First-principles data

Formula  Symmetry  System  Functional  Remark  Result
monoclinic In2GaAlN4  Cm  -  PBE  -  a-axis lattice constant 12.36 angstrom; b-axis length 3.361 angstrom; c 5.866 angstrom; crystallographic density D_x 5.886 g/cm^3; average nearest-neighbor distance 1.989 angstrom; β (conventional cell) 117.7 °
Si8CGe7  C2  +0.75% biaxial strain in the (001) plane  LDA  -  harmonic average of the effective mass of holes over crystal directions 0.207 m_e
rhombohedral GaAlN2  R3m  under biaxial strain of +2% in the (11-20) plane  PBEsol  -  frequency of the lowest Γ-point optical mode (negative values denote imaginary frequencies) 175.6 cm^-1
KGdIr2S6  P4/mmm  at 4 GPa  PBE  doubtful  volume 20 Å3/atom
monoclinic HfWO5  C2  under biaxial strain of +2.4% in the (100) plane  SCAN  doubtful  harmonic average of the effective mass of holes over crystal directions 3.221 m_e
rhombohedral Bi4SeTe5  R-3m  -  rev-vdW-DF2  -  crystallographic density D_x 7.640 g/cm^3; average nearest-neighbor distance 3.100 angstrom; a-axis lattice constant 4.377 angstrom; c 61.02 angstrom; mean Bi-site bond distance (CN = 6) 3.134 angstrom
tetragonal VOCl3  P4_2/mnm  pressurized to 1.5 GPa  HSEsol  -  calculated lowest direct band-gap energy E_dir 2.084 eV
trigonal CaH12O6I2  P321  -  PBEsol  -  E_form -1.2 eV per atom